Simulation summary

formula	case	method	nearest-neighbour distance from adsorbate Ru to surface Ru [Å]	shortest C–Ru bond length between adsorbate and surface [Å]	max. C-C bond length (adsorbate) [Å]	maximum Ru–C bond distance in the adsorbate [Å]	intra-adsorbate C–O bond length [Å]
Ru(tmm)(CO) adsorbed on Ru(10-11)	tmm: trimethylenemethane	rev-vdW-DF2	2.44	2.12	1.47	2.08	1.22